First-principles data

BLYP gives the (010) surface of NbPd2 (Immm) (9.8 Å film) a workfunction of 3.8 eV.

HSE predicts that the Ag2TeI4(100) surface (#87) (16.0 Å film) has an E_vac − E_VBM of 6.8 eV.

SCAN+rVV10 gives Y2CoZn (#225) a calculated bandgap of 0.0 eV.

r²SCAN+rVV10 predicts that a neutral K vacancy (site 1 of 2) in K3In2Br5 (I4/mmm) (30-atom cell, from the pure elements) (remark: doubtful: it includes the strain energy of another functional's geometry) has an E_f of 3.7 eV.

r²SCAN0 gives the Fe_Cr defect (site 2 of 2) in MnCr2SnO6 (#146) (1 in 8) (remark: doubtful) a calculated maximum bandgap in the neighbourhood of the Fermi energy of 3.819 eV.

r²SCAN predicts that the Al_Y defect in YAuO2 (#194) (1 in 8) has a substitution energy of 2.9 eV.

evGW0@r²SCAN gives HgZnTe2 (#1) a calculated maximum bandgap in the neighbourhood of the Fermi energy of 0.827 eV and a calculated E_gap (HOMO-LUMO) of 0.827 eV.

DFT-LDA gives La2Zn3Ga2 (#12) an E_form of -0.5 eV per atom.

GGA-PBEsol gives the Ir_Sc[0] defect in C15 ScIr2 (#227) (24-atom cell) a N(E) within ~0.4 eV of E_F of 0.902 states/eV per atom.

GGA-PBEsol gives MgNiF5 (#15) (remark: not the ground state) a N(E) within ~0.4 eV of E_F of 0.266 states/eV per atom, a spin polarization near E_F of 73.68 % and a maximum local spin moment of 0.811 Bohr magnetons.

GGA-PBEsol gives Sn substituting for Zr (next to 3 C and 3 N) in Zr2TiCN2 (P3m1) (1 in 8) a substitution energy of 5.9 eV.

PET-OMat-S (machine-learned potential) predicts that Hf2Pd3Ag (#99) has an E_form of -0.7 eV per atom.

r²SCAN gives the KZrTe2(11-20) surface (#160) (8.1 Å film) a mean nearest-neighbor separation of 2.982 Å, a film thickness (nucleus to nucleus) of 7.096 Å and a shortest interatomic distance of 2.777 Å.

r²SCAN predicts that the Ni_Mn[0] defect (14-fold site) in Mn4Co5Ni (#123) (40-atom cell) has a N(E) within ~0.4 eV of E_F of 0.843 states/eV per atom, a spin polarization near E_F of -0.12 %, a total magnetic moment per cell of 80.74 Bohr magnetons and a maximum local spin moment of 3.321 Bohr magnetons.

r²SCAN+SOC predicts that the IrCu(010) surface (#12) (8.0 Å film) has a workfunction of 4.7 eV.

HSE gives a (001) film of HfGe (about 10 Å thick, with Pb for the outermost Ge) a workfunction of 4.0 eV.